DFT results

Q: What does r2SCAN+rVV10 give for RhTaO4 in I41md?
A: The theoretical density is 8.64 g cm⁻³ and the cohesive energy per atom is 6.49 eV atom⁻¹.

Q: What does GGA-PBE give for RbLi5O3 in P4/mmm, tetragonal?
A: The ΔH_f is -1.58 eV atom⁻¹.

Q: What does r²SCAN give for NaLaTi2O6 in Pmc21?
A: The volume is 11.6 Å³ per atom.

Task: estimate the DFT code (PBE) result for the NbN-gated AlN/GaN heterojunction at +0% strain with ten AlN monolayers and In in atomic layer 4 of the channel (remark: planes in order from the GaN).
Answer: sheet electron density 28.5 10¹²/cm², ⟨Φ_B⟩ 1.58 eV, minimum rumpling of a nitride plane 0.57 Å, depth of the 2DEG in the channel 7.80 Å and subband splitting ΔE 1.00 eV

Task: estimate the r²SCAN result for CuNb2PS2 in P6_3mc, hexagonal.
Answer: volume 16.2 Å³ per atom

Q: What does GGA-PBE give for La2ThN3 in I4/mmm, tetragonal?
A: The volume is 18.2 Å³ per atom.

Q: What does r²SCAN give for double perovskite Ba2MgWO6 in Fm-3m, cubic?
A: The theoretical density is 7.20 g cm⁻³, the energy relative to competing phases is -54 meV atom⁻¹ and the cohesive energy per atom is 6.09 eV atom⁻¹.

Task: estimate the GGA-PBE result for a (110)-oriented surface of Ir2BeSi in Fm-3m, cubic.
Answer: E_vac − E_F 5.26 eV

Task: estimate the r²SCAN result for LaPd in Cmcm, orthorhombic.
Answer: calculated band-gap energy 0.00 eV

Task: estimate the VASP (r2SCAN) result for GaAs with 1×10¹³ cm⁻³ Si at −0.4% strain.
Answer: dopant binding energy E_B 24.7 meV, square root of the mean-square radius 3.90 nm and carrier freeze-out temperature 32.5 K

Task: estimate the an estimate of Eu²⁺'s light (r2SCAN+U ΔSCF and a learned potential's force constants) result for BaBr2 in Pbca, orthorhombic.
Answer: predicted Stokes shift ΔS for Eu²⁺ 0.15 eV and estimated FWHM of the Eu²⁺ emission band at 300 K 148 meV

Task: estimate the VASP (PBEsol) result for a Σ3(112) boundary of Nb containing two B solutes.
Answer: interfacial energy of the grain boundary -0.348 J/m², mean solute segregation energy -0.496 eV per solute and embrittlement potency 0.216 eV per solute

Task: estimate the VASP (PBEsol with hybrid band edges) result for SnSe grown at 700 °C (anion share 1) with Ag at a doping level of 10^17.5 cm⁻³ (remark: in holes, at the solubility limit).
Answer: log10 doping limit (cm⁻³) 19.91

Task: estimate the r²SCAN result for Cs2Nb2B2O9 in Cm, monoclinic.
Answer: ΔH_f -2.69 eV atom⁻¹

Q: What does RPBE give for Ba2Pd2In in C2/c, monoclinic (compare: mixture)?
A: The V_0 (RPBE) is 30.27 Å³ per atom and the energy of formation E_f at the RPBE level is -0.587 eV atom⁻¹.

Task: estimate the r²SCAN result for ReGa2Ge in P42/mnm.
Answer: theoretical density 9.02 g cm⁻³ and cohesive energy per atom 4.36 eV atom⁻¹

Q: What does r2SCAN+rVV10 give for the (10-12) surface of LuAuSn in P-6m2?
A: The surface energy is 1.23 J/m².

Q: What does r²SCAN give for Ca2PdAu in Fm-3m, cubic?
A: The volume is 22.6 Å³ per atom.

Task: estimate the r²SCAN result for Mg2In in Cmcm, orthorhombic.
Answer: theoretical density 3.97 g cm⁻³, cohesive energy per atom 2.03 eV atom⁻¹ and total DOS at the Fermi energy 0.37 per eV per atom

Q: What does r2SCAN+rVV10 give for SrAl2Ge2 in P-3m1?
A: The volume is 22.9 Å³ per atom.

Q: What does DD-r2SCANH with spin-orbit coupling give for Cu5In2Al3O10 in P-1, triclinic?
A: The calculated band-gap energy is 3.15 eV.

Task: estimate the r2SCAN+rVV10 result for MgZnO2 in P4/mmm, tetragonal.
Answer: volume 9.4 Å³ per atom

Q: What does HSE06+D3 give for Tl5Se2Br in I4/mcm?
A: The calculated direct band gap is 0.35 eV, the theoretical density is 9.02 g cm⁻³ and the energy relative to competing phases is -13 meV atom⁻¹.

Q: What does r²SCAN give for Ni2Cu5Zn4 in I4/mmm, tetragonal?
A: The volume is 11.9 Å³ per atom.

Task: estimate the r²SCAN result for Ba2HfTiO6 in Fm-3m, cubic.
Answer: bulk modulus B 176 GPa

Q: What does an optimally tuned hybrid (PBE-based, with a spin-orbit correction) give for ZrS2Cl2 in P-1, triclinic?
A: The calculated energy difference ΔE_g between the smallest direct and fundamental band gaps using the optimally tuned (OT) hybrid is 0.05 eV.

Q: What does r²SCAN give for KLi5Nb6O12 in P-3m1?
A: The Wulff shape elongation is 1.

Q: What does HSE06+D3 give for In(TeO3)Br in P2_1/c, monoclinic?
A: The magnetic moment is 0.00 μB per atom.

Task: estimate the VASP (PBEsol) result for CdTe grown at 700 °C (anion share 0.1) with P at a doping level of 10^17 cm⁻³.
Answer: decimal logarithm of the hole number density per cubic centimetre 16.96, common logarithm of the compensating charge per cubic centimetre 15.34, log10 of the solid solubility limit in atoms/cm³ 19.23 and supersaturation expressed as a chemical potential difference -0.565 eV

Q: What does VASP (LDA) give for the Ge knock-out event in SiC at −2% lattice strain?
A: The displacement threshold T_d is 29.8 eV, the min. incident e⁻ energy for displacement is 616 keV, the vacancy–interstitial pair formation energy is 16.4 eV and the return barrier is 0.818 eV.

Q: What does VASP (PBE+U) give for Hg-doped Al18Ga18N36?
A: The trap energy measured from the top of the valence band is 1.131 eV, the capture barrier for holes is 0.524 eV, the deep-level transient spectroscopy (DLTS) peak temperature is 626 K and the energy of the luminescence band is 2.86 eV.

Q: What does r²SCAN give for Ba4Pd11Cd2H2 in R-3m, rhombohedral?
A: The theoretical density is 8.53 g cm⁻³, the energy relative to competing phases is 43 meV atom⁻¹, the cohesive energy per atom is 3.67 eV atom⁻¹ and the total DOS at the Fermi energy is 0.29 per eV per atom.